Simulation summary

With GGA-PBEsol, we obtain for Be$_{3}$HgTe$_{4}$ in P$\bar{4}$3m, cubic (remark: doubtful) a low-frequency dielectric constant of 11.5.